Computed values

fergusonite LaNbO4 [C2/c], Sb substituting for Nb, 1 in 4 by LDA (remark: doubtful: it includes the strain energy of another functional's geometry) => substitutional energy 5.09 eV
B2 RhAl [Pm-3m], Li on the Al site, 1 in 16 by TM (remark: doubtful: it includes the strain energy of another functional's geometry) => substitutional energy 0.67 eV